diamond-cubic Ge in Fd-3m, (111) surface, 19.5 Å film, hydrogen-capped
functional: PBE+D3
ionisation energy: 4.32 eV

In3PAsSb in Imm2, (100) surface, 10.9 Å film
functional: DFT-PBE
ionisation energy: 4.64 eV

Sn2GeSeTe2 in P3m1, (11-20) surface, 6.5 Å film
functional: WC
ionisation energy: 4.67 eV

thortveitite-type indium germanate, (110) surface, 5.3 Å film
functional: optB86b-vdW
ionisation energy: 7.59 eV